Computed values

[DFT (PBEsol)] Pt2GeSi (#225): volume per atom = 14.8 Å³/atom